Simulation summary

| crystal | space group | case | functional | remark | result |
|---|---|---|---|---|---|
| SrB₄O₇ | Pmn2₁, No. 31 | - | r2SCAN meta-GGA | - | closest B–O contact distance 1.42 Å; closest Sr–O contact distance 2.55 Å |
| Bi₂TeSeI₂ | Pm, No. 6 | - | r2SCAN+rVV10 | - | E above hull 12 meV/atom; E_coh 2.64 eV/atom; density 6.51 g/cm³; formation energy with SOC -0.351 eV/atom |
| cubic Sc₂O₃ | - | N–Mg complex (N_O–Mg_Sc) | HSE06 hybrid DFT | - | net magnetic moment of the defect with charge +3 1 μB; net magnetic moment of the defect with charge +2 2 μB; net magnetic moment of the defect with charge +1 1 μB; net magnetic moment of the defect with charge 0 0 μB; net magnetic moment of the defect with charge -1 1 μB; net magnetic moment of the defect with charge -2 0 μB |
| (100) C₁₄H₁₄CuN₄O₈ surface | P-1, No. 2 | terminated by H (out of OH) over half a layer of H, half a layer of C, C, half a layer of H, half a layer of H, N, N, half a layer of C, C, C, half a layer of H, H, O (out of OH) and CO, from the bulk band edges | r2SCAN+rVV10 | - | CBM depth below vacuum 1.9 eV |
| (0001) SrCaCu₂As₂ surface | P-3m1, No. 164 | terminated by half a layer of Sr over CuAs | r2SCAN meta-GGA | The ionisation energy lies outside the usual range, so it may be wrong | surface energy per unit area 1.1 J m⁻² |
| kyawthuite (BiSbO₄) | - | Sb vacancy (V_Sb) | r2SCAN with HSE06 band edges | - | number of unpaired electrons (q = -5) 0.00 |
| Ti₁.₄₇₆Zr₀.₅₂₄Cu | I4/mmm, No. 139 | random-alloy phase | r2SCAN meta-GGA | - | mean atomic volume 16 Å3/atom |
| P₂Te₂O₉ | Cc, No. 9 | H interstitial defect (Hᵢ) | r2SCAN with HSE06 band edges | - | zero-phonon line (ZPL) for hole capture at q = -1 3.21 eV; E_rel (h⁺ capture at q = -1) 1.97 eV; peak photon energy emitted if hole capture by the -1 charge state is radiative 1.24 eV; PL FWHM (300 K, hole capture, initial charge -1) 0.84 eV |
| ordered Hg₀.₅Cd₀.₅O | C2/m, No. 12 | In replacing Cd (In_Cd) | DD-RSH-CAM | The perfect crystal gains by a distortion that a defect or a carrier set off in another calculation, so it is probably unstable at 0 K, and these numbers are for the undistorted form | (+1/0) level relative to the valence band maximum 2.80 eV; (+1/0) level's depth below the conduction band minimum 0.07 eV |
| (001) YCo₂Ge₂ surface | I4/mmm, No. 139 | terminated by Ge over 2 Co | r2SCAN meta-GGA | - | workfunction 4.7 eV |
| corundum-type Mg₄Ta₂O₉ | P-3c1, No. 165 | small hole polaron | r2SCAN meta-GGA | - | EST 0.86 eV; level position above the VBM 2.28 eV; lattice distortion energy 1.42 eV; hopping barrier 0.32 eV |
| Sr2MgTeO6 | C2/m | - | r2SCAN with HSE06 band edges | - | n-type doping limit (E_CBM − EF) 0.61 eV |